{"compound": "gas-phase reaction In(CF3)3 → In(CF3)2 + CF3", "method": "a collision-limit estimate on ωB97M-V//PBE0-D3(BJ)", "remark": "not checked against measurements", "log10 of an upper bound on the high-pressure rate constant in s⁻¹ (200 °C)": -7.7, "log10 of an upper bound on the high-pressure rate constant in s⁻¹ (300 °C)": -3.0, "log10 of an upper bound on the high-pressure rate constant in s⁻¹ (400 °C)": 0.4}
{"compound": "the gas-phase reaction BMe2(SiH3) → BMe(SiH3) + Me", "method": "a collision-limit estimate on ωB97M-V//PBE0-D3(BJ)", "remark": "not checked against measurements", "log10 of an upper bound on the high-pressure rate constant in s⁻¹ (200 °C)": -28.0, "log10 of an upper bound on the high-pressure rate constant in s⁻¹ (300 °C)": -19.9, "log10 of an upper bound on the high-pressure rate constant in s⁻¹ (400 °C)": -14.2}
{"compound": "gas-phase reaction Hf(OH)(OMe)3 → Hf(OMe)3 + OH", "method": "a collision-limit estimate on ωB97M(2)//PBE0-D3(BJ)", "remark": "not checked against measurements", "log10 of an upper bound on the high-pressure rate constant in s⁻¹ (200 °C)": -41.4, "log10 of an upper bound on the high-pressure rate constant in s⁻¹ (300 °C)": -31.1, "log10 of an upper bound on the high-pressure rate constant in s⁻¹ (400 °C)": -23.8}
{"compound": "gas-phase reaction [In(OMe)]2 → 2 In(OMe)", "method": "a collision-limit estimate on ωB97M-V//PBE0-D3(BJ)", "remark": "not checked against measurements", "log10 of an upper bound on the high-pressure rate constant in s⁻¹ (200 °C)": 1.2}
{"compound": "gas-phase reaction [ZnMe(SH)]2 → 2 ZnMe(SH)", "method": "a collision-limit estimate on ωB97M(2)//PBE0-D3(BJ)", "remark": "not checked against measurements", "log10 of an upper bound on the high-pressure rate constant in s⁻¹ (200 °C)": 10.7, "log10 of an upper bound on the high-pressure rate constant in s⁻¹ (300 °C)": 12.1, "log10 of an upper bound on the high-pressure rate constant in s⁻¹ (400 °C)": 13.1}